Crystal, Symmetry, Method, Result, experiment
tetragonal thallium monoselenide, -, hybrid DFT (HSE06), theoretical electronic band gap 0.7 eV, band gap 0.74 eV (298 K)
scandium(III) oxide (Sc2O3), R-3c, DFT (r2SCAN), electronic contribution to the dielectric constant 4.39; minimum optical phonon frequency at q = 0 209 1/cm; highest phonon frequency at Γ with the non-analytical term correction 729 1/cm; average polar-mode frequency ⟨ω⟩ 326 1/cm, Sc2O3 (Ia-3): electronic permittivity 3.96 (square of refractive index)
HfLi2N2, P-3m1, DFT (r2SCAN), average LO phonon energy 72 meV; high-frequency dielectric constant ε_∞ used in the polaron model 6.43; static relative permittivity ε_s entering the polaron model 32.4, -
InHg3Ni, R-3m, DFT (r2SCAN), magnetization M 0.0 μB per atom, -
ThAu2, P6/mmm, PBEsol with the coupling to phonons, Sommerfeld coefficient 4.78 mJ/(mol K²), -
LuSeCl, Pmmn, r2SCAN+rVV10, magnetization M 0.0 μB per atom, -
Lu3Si5, P-62m, DFT (r2SCAN), width of the photon-energy range with indefinite permittivity 0.00 eV; C* value in CIELAB colour space 2; L* 80; CIELAB a* 0.00; b* component in CIE L*a*b* color space -2; minimum plasma energy over polarizations 3.73 eV, -
copper cadmium germanium sulfide (Cu2CdGeS4), Pc, hybrid DFT (HSE06), "theoretical smallest direct band-gap energy E_g,dir 1.70 eV", "Cu2CdGeS4 (orthorhombic, Pmn21): band gap 2.05 eV"